{"compound": "α-tungsten monocarbide", "system": "neutral O interstitial defect, C-rich limit, 36-atom supercell", "method": "PBE", "remark": "doubtful: it includes the strain energy of another functional's geometry", "defect formation energy [eV]": 3.9}
{"compound": "Ge4SSe2Te", "space_group": "Pm", "system": "neutral S-on-Se antisite (site 1 of 2), 32-atom cell, from the pure elements", "method": "rVV10", "defect formation energy [eV]": -0.3}
{"compound": "alpha-cristobalite-like carbon dioxide", "space_group": "P41212, No. 92", "system": "neutral Li interstitial defect, O-rich limit, 24-atom supercell", "method": "LDA", "remark": "doubtful: it includes the strain energy of another functional's geometry", "defect formation energy [eV]": 1.0}
{"compound": "α-molybdenum digermanide", "system": "neutral Mo vacancy, Mo-rich limit, 24-atom supercell", "method": "r²SCAN", "remark": "doubtful: it includes the strain energy of another functional's geometry", "defect formation energy [eV]": 2.9}
{"compound": "ordered Mg0.25Zn0.75O", "space_group": "P-43m, No. 215", "system": "neutral Zn vacancy, 32 atoms per supercell, pure elements as reference", "method": "PET-OMat-S+D3(BJ) (machine-learned potential)", "defect formation energy [eV]": 5.8}
{"compound": "CdZn5S6", "space_group": "P3m1, No. 156", "system": "neutral Zn vacancy (site 1 of 5), 36 atoms per supercell, pure elements as reference", "method": "PET-OMat-S+D3(BJ) (machine-learned potential)", "defect formation energy [eV]": 3.9}
{"compound": "ordered Sn0.5Ge0.25Si0.25", "space_group": "R3m, No. 160", "system": "neutral antisite Sn on the Ge sublattice, 28 atoms per supercell, pure elements as reference", "method": "PBE+D3(BJ)", "remark": "doubtful: it includes the strain energy of another functional's geometry", "defect formation energy [eV]": 0.2}
{"compound": "ordered Ga0.625Al0.375N", "space_group": "P3m1, No. 156", "system": "neutral antisite Al on the Ga sublattice (site 5 of 5), 48 atoms per supercell, pure elements as reference", "method": "PET-OMat-S (machine-learned potential)", "defect formation energy [eV]": -1.9}